Calculated properties

## adsorbate-free RuO2(110), ordered monolayer of the amine C12H27N (R-NH2 → RNH2*, R = dodecyl), molecules packed at 3.4 per nm², 2 to a cell
r2SCAN+rVV10 on rev-vdW-DF2 geometries results
remark: not checked against measurements; r2SCAN+rVV10's magnetism here may be an artefact
work function of the uncoated surface: 5.61 eV

## AlAs (space group F-43m) doped with 3.4×10²⁰ cm⁻³ S occupying 1.56% of the As sublattice, neutral dopants in a periodic supercell, undoped r2SCAN lattice parameters, without SOC
DFT-r2SCAN results
remark: the same calculation in HSE06 missed its lab check
Fermi level above the valence band edge: 2.013 eV
optical effective mass of the electrons: 0.378 m_e
unscreened plasma energy: 1.12 eV

## wurtzite BeO (P63mc), interstitial Mg
r2SCAN with HSE06 band edges results
remark: a lower state may be missing; the guest may have taken a host atom's site; the carriers may be the host's own; such peaks were too low in GaN
emission peak if radiative (hole capture at charge 0): 4.25 eV

## amorphous HfO2 on amorphous InGa3Zn2O8, O atom (bonded to 1 N at 1.26 Å and 1 Zn at 1.96 Å with an angle of 110°; bonded to the added N; 0.5 Å into the amorphous InGa3Zn2O8 from the interface) at an O vacancy with added N (charge +4; spin moment 1 μB; 0.3 Å into the amorphous HfO2 from the interface) in a stack
HSE06 ΔSCF results
remark: atoms' shifts narrowly missed their lab check; one small model of the interface; the mean of any spin-split line; includes a wider rearrangement of the stack; atoms move off their sites
core-level O 1s binding-energy shift (relative to the same atom without the defect): 2.81 eV

## HfZrO4 (HZO) (Pc), defect pair of a substitutional W impurity at the Hf site and interstitial O, polar orthorhombic phase, Hf and Zr in alternate (001) planes, charge -1, spin 1/2, about C1 symmetry, nucleus: Zr with 7 O at 2.05 to 2.28 Å, 3.48 Å from the atom with the most spin
r2SCAN on HSE06 geometries results
remark: hardly checked against measurements for such a metal; the isotropic part is numerically unsure by about 3 MHz; the isotropic part lacks core polarization; in a test radical the isotropic part was over 25% off the all-electron value
isotropic ⁹¹Zr hyperfine coupling a: -11.9 MHz

## HfB2 (hafnium diboride) (P6/mmm), one C atom captured by the Hf monovacancy, 3 B adjacent to C, host B shifted off the ideal sites, including the cost of creating the vacancy, reference states: diamond for C, pure Hf for the removed atom
RPBE on rescaled r2SCAN geometries results
remark: not checked against measurements
solution energy (without zero-point energy): 8.29 eV

## CHF3 adsorbed on bare monoclinic HfO2(001), coverage 0.95 per nm², intact
r2SCAN+rVV10 results
remark: the surface is metastable, as it has a lower form; a bond of the surface opens
shortest bond from adsorbate F to surface Hf: 2.35 Å
largest change in C-F bond length on adsorption: 0.062 Å
largest change in C-H bond length on adsorption: -0.004 Å

## bare Cu(111), reaction Pt(MeCp)Me3 → Pt(MeCp)Me2* + Me* (dissociative adsorption), 0.88 nm² cell
r2SCAN+rVV10 results
remark: crowded by its periodic images
Pt-C distance at the transition state (a bond that the reaction breaks): 2.43 Å
lower bound on the transition state's imaginary frequency: 147 cm-1

## CH3C(CH3)NCHCH/NiAl(100) (Al-terminated)
rev-vdW-DF2 results
shortest bond from adsorbate C to surface Al: 2.00 Å
shortest bond from adsorbate N to surface Al: 1.99 Å
longest C-C bond length within the adsorbate: 1.54 Å
longest C-N bond length within the adsorbate: 1.48 Å

## interstitially incorporated H close to where the SiO2 film meets the Si(001) substrate in model 2, interface 1, 1.4 Å into the Si, coordinated by 2 Si in charge state +1 and 1 Si in charge state -1, Fermi level at the valence-band maximum of Si, relative to the H2 molecule
DFT-HSE06 results
remark: one site in one model; not checked against measurements
formation energy (charge +1): 0.14 eV

## hexagonal gallium(III) nitride, defect pair of a substitutional Fe impurity at the Ga site and a substitutional In impurity at the Ga site, charge +1, spin 2, about Cs symmetry, nucleus: Ga with 4 N at 1.93 to 1.99 Å, 3.16 Å from the atom with the most spin, mean of 2 alike
r2SCAN on HSE06 geometries results
quadrupole coupling eQVzz/h of ⁶⁹Ga: 14.7 MHz
net spin on the atom (in its Voronoi cell): 0.009 electrons

## Zr (zirconium) (P63/mmc), La impurity
PBEsol on r2SCAN geometries results
remark: the same calculation in r2SCAN missed its lab check on differences between solutes
equilibrium activation energy of diffusion by vacancies, from its most stable site: 2.51 eV

## amorphous Ga-Zn mixed oxide with a molar Ga-to-Zn ratio of 1:5, O atom (bonded to 4 Zn; 3.87 Å from the defect) at interstitial H (charge +1; as a hydroxyl; nearest metals Zn at 2.5 Å, Ga at 2.5 Å, Zn at 2.5 Å, Zn at 2.6 Å and Zn at 2.7 Å)
DFT-r2SCAN results
remark: such values missed their lab check; a learned potential made the glass
quadrupole coupling C_Q of ¹⁷O: -2.02 MHz
field-gradient asymmetry η: 0.84

## loss of one H atom from adsorbed CH3N(C)CHCH(O)N(CH3)CH3 to the Co(0001) surface, leaving CH3N(C)CHCH(O)N(CH2)CH3* and H*
RPBE//rev-vdW-DF2 results
remark: not checked against measurements
reaction energy (each species adsorbed separately): 0.30 eV

## CuAu-I ordered InGaAs2 (P-4m2), vacancy of As next to interstitial H, In and Ga in alternate (001) planes (the real alloy is mostly random), charge +2, C2v symmetry, local vibrational mode: the 3rd highest of 3, a bend or wag of H across its bonds to In and In
RPBE at r2SCAN's lattice results
remark: the structure may be metastable in r2SCAN
harmonic wavenumber (64-site cell, one k-point): 515 cm-1

## an extra S atom in amorphous Ti42Si8N50, in one cell, at the most stable site, with nearby atoms Ti 2.35, Ti 2.40, Ti 2.46, Ti 2.48, Si 2.61 Å away, without zero-point energy
RPBE on rescaled r2SCAN geometries results
remark: not checked against measurements; the glass itself settled at a site, which makes this unsure; a most stable site has a host atom moved to another place, and a lower one may have been missed; a learned potential made the glass
solution energy at the most stable site (per atom, from triplet S2 gas): -1.97 eV

## amorphous indium gallium zinc oxide with an atomic ratio of In:Ga:Zn = 2:1:3, Ga atom (bonded to 4 O; 2.30 Å from the defect) at interstitial H (charge -1; as a hydroxyl; nearest metals Ga at 2.3 Å, Zn at 2.6 Å, Ga at 2.6 Å, In at 2.8 Å and In at 2.8 Å)
HSE06 on r2SCAN geometries results
remark: such values missed their lab check; a learned potential made the glass; metals trap two of the electrons, and in HSE06 such forms are almost never as stable as charge +1; includes a lasting rearrangement of the glass
quadrupole coupling C_Q of ⁷¹Ga: -7.0 MHz

## 3C-silicon carbide (F-43m), substitutional Ni impurity at the Si site, 3C polytype, charge -1, spin 3/2, about Td symmetry, nucleus: Ni with 4 C at 1.98 Å, part of the defect and with the most spin
DFT-HSE06 results
remark: transition-metal guests' couplings missed their lab check; much of the isotropic part may be the PAW potential's error; the orbital term is left out, and may be large
isotropic ⁶¹Ni hyperfine coupling a: 39.5 MHz

## C (Fd-3m), Sc on C's site, charge 0, spin 1/2, about Cs symmetry, nucleus: Sc with 12 C at 1.86 to 2.64 Å, part of the defect, 1.86 Å from the atom with the most spin
DD-PBE0 on HSE06 geometries results
remark: not checked against measurements
quadrupole coupling eQVzz/h of ⁴⁵Sc: 13.9 MHz

## the reaction Al(CH3)F* → Al(CH3)* + F* on Al-terminated D023-ZrAl3(110)
rev-vdW-DF2 results
remark: this method puts whole depositions too far uphill
reaction energy (each species adsorbed separately): 0.18 eV

## product complex of the gas-phase protolysis Rh(C2H4)2(acac) + HI → Rh(C2H4)2I + Hacac, singlet; Hacac: acetylacetone (enol), acac: acetylacetonate
ωB97X-D3(BJ) results
H-O distance (bond that the reaction forms): 0.99 Å
H-O Mayer bond order (bond that the reaction forms): 0.90

## the reaction SiH3N(CH3)2* → N(CH3)2* + SiH3* on Si-terminated tetragonal MoSi2(112) precovered with 6.5 Br per nm², 1.24 nm² cell
harmonic transition-state theory on RPBE//rev-vdW-DF2 results
remark: the surface itself rearranges; the layer rearranges into a higher form than its reference, and a lower one may exist; the layer has a lower arrangement that the search missed; the barrier may be too high, as the path starts above the reactants' lowest state; may be too fast, as any rise to the separated fragments isn't counted; the reactant is unbound in this method, so this means little
log10 of the forward rate constant in s⁻¹ (200 °C): -8.4
log10 of the forward rate constant in s⁻¹ (300 °C): -4.7
log10 of the forward rate constant in s⁻¹ (400 °C): -2.1

## CuCl2(001), reaction Cu* + Cl* + Hacnac(g) → Cu(acnac)* + HCl(g) (acnac = 4-iminopent-2-en-2-olate) at a top Cu atom (originally bonded to 4 Cl), 1.67 nm² slab cell
rev-vdW-DF2//r2SCAN+rVV10 results
remark: not checked against measurements; a lower magnetic state may exist; its electronic state is in doubt
reaction energy of the ligand's uptake: 0.41 eV

## S vacancy plus N close to the interface between amorphous SiO2 and a MoS2 monolayer, defect depth 1.5 Å from interface 1, host monolayer MoS2
HISS results
remark: one site in one model; not checked against measurements
passivation reaction energy (negative if exothermic) exchanging atoms with N2 molecules (Fermi level at mid-gap of monolayer MoS2): -0.99 eV
passivation reaction energy (negative if exothermic) from NH3, releasing 3/2 H2 (Fermi level at mid-gap of monolayer MoS2): 0.24 eV

## a-InGaZnO4 (6.9 OH/nm²), band of the scissor of SiH2 bonded to N and O (one mode per cell) at the reacting site before the step O-SiH2(NHtBu)* + H2O → O-SiH2(OH)* + tBuNH2 (earlier: SiH2(NHtBu)2 binds at O-H and loses NHtBu as tBuNH2), 1.2 nm² per periodic cell
r2SCAN+rVV10 results
remark: such values missed their lab check in r2SCAN+rVV10; one small patch, and a learned potential made the glass
harmonic wavenumber: 955 cm-1
harmonic wavenumber with D in place of H: 702 cm-1

## gas-phase dissociative electron attachment e⁻ + ZrCpBr2 → ZrCpBr + Br⁻
CCSD(T)//ωB97X-D3(BJ) results
remark: not checked against measurements
thermochemical threshold energy at 0 K: 1.22 eV

## amorphous indium gallium zinc oxide with an atomic ratio of In:Ga:Zn = 1:3:6, O atom (neighbours Ga at 1.93 Å (which has 4 O), Zn at 1.97 Å (4 O), Zn at 1.99 Å (3 O), In at 2.16 Å (5 O); 2.54 Å from the defect) at an O vacancy (charge +2; the missing O was bonded to 1 Ga and 3 Zn; nearest metals Zn at 2.0 Å, Zn at 2.5 Å, Zn at 2.8 Å, Zn at 2.8 Å and Ga at 3.0 Å)
DFT-r2SCAN results
remark: such values missed their lab check; a learned potential made the glass; includes a lasting rearrangement of the glass
quadrupole coupling C_Q of ¹⁷O: 1.76 MHz
field-gradient asymmetry η: 0.77

## the reaction Ir(hfac)(CO)2* → Ir(CF3C(O)CC(CF3)O)(CO)2* + H* on Ir(211) precovered with 2.2 Si per nm², 1.82 nm² cell, hfac: hexafluoroacetylacetonate
rev-vdW-DF2 results
remark: this method missed its lab check on clean surfaces' barriers
activation barrier from the adsorbed reactant: 0.73 eV
energy of the transition state relative to the gas-phase reactant: -2.69 eV

## zinc-blende GaAs (F-43m), Sn on Ga's site next to a vacancy of Ga, charge -1, spin 1/2, about C1 symmetry, nucleus: As with 4 Ga at 2.45 to 2.48 Å, 4.07 Å from the atom with the most spin, the lower in isotropic coupling's size of 2 such
DFT-HSE06 results
remark: probably depends on the cell's size; sensitive to the k-mesh; rough, as it's sensitive to the k-mesh
quadrupole coupling eQVzz/h of ⁷⁵As: 9.99 MHz
field-gradient asymmetry η: 0.42

## decomposition of HCHO* to HCO* + H* on the (0001) surface of ruthenium precovered with ethylbenzene at 1.3 molecules per square nanometer, 1.59 nm² cell, PhEt: ethylbenzene
harmonic transition-state theory on rev-vdW-DF2 results
remark: this method missed its lab check on clean surfaces' barriers; an adsorbed state may be short-lived
log10 of the backward rate constant in s⁻¹ (300 °C, per site at unit coverages): 7.6

## β-Si3N4(0001) (NH2: 6.0 nm⁻², NH: 6.0 nm⁻²), etch step (*N)2(*NH)Si(CH3) + HCl(g) → (*N)2(*NH)SiCl + CH4(g) (HCl replacing CH3), A_cell = 1.50 nm²
RPBE//r2SCAN+rVV10 results
remark: not checked against measurements; a proton is already shared or passed in the adsorbed state
adsorption energy before reaction (negative if bound): -0.44 eV

## AlN(0001), with three F for every four top Al atoms, Si atom (bonded to 2 H and 2 Cl) of intact adsorbed SiH2Cl2, coverage 1.00 per nm²
HSE06 ΔSCF on r2SCAN+rVV10 geometries results
remark: not checked against measurements; the slab has an unscreened polarization field; at best metastable, as a reacted form is lower; a bond of the surface opens
core-level Si 2p3/2 binding-energy shift (relative to Si bonded to 2 H and 2 Cl in gaseous SiH2Cl2): 0.14 eV